Computed values

With ωB97X-D3(BJ), we obtain for gaseous Hf(NMe2)2(OiPr)⁺ (singlet, cation of: bis(dimethylamido)(isopropoxo)hafnium) a shortest Hf-N distance (center to ligand) of 1.970 Å, a longest Hf-N distance (center to ligand) of 1.991 Å, a Hf-O distance of 1.878 Å, a N-Hf-N angle of 112 degrees, a smallest N-Hf-O angle of 110 degrees and a largest N-Hf-O angle of 114 degrees.
Calculations on gaseous Hf(NEtMe)4 with PBE0-D3(BJ) yield a shortest Hf-N distance (centre to ligand) of 2.036 Å, a longest Hf-N distance (centre to ligand) of 2.048 Å, an intrinsic atomic orbital charge on the central Hf of 1.36 e and a Bader charge on the central Hf of 2.45 e.
With ωB97X-D3(BJ), we obtain for gaseous Hf(NH2)2(NMe2)⁺ (singlet, cation of: diamido(dimethylamido)hafnium) a shortest Hf-N distance (center to ligand) of 1.968 Å, a longest Hf-N distance (center to ligand) of 1.995 Å, a smallest N-Hf-N angle of 115 degrees and a largest N-Hf-N angle of 116 degrees.